{"compound": "trigonal Ge6SiC", "space_group": "P3m1", "system": "-0.75% equibiaxial strain in (0001)", "method": "GFN1-xTB (tight binding)", "lowest optical phonon at the zone centre (negative if imaginary) [cm⁻¹]": 44.35}
{"compound": "monoclinic ordered Sc2Se1.5S0.5Te", "space_group": "C2", "system": "+2% biaxial strain in (010), no Poisson relaxation", "method": "PBEsol", "lowest optical phonon at the zone centre (negative if imaginary) [cm⁻¹]": 28.96}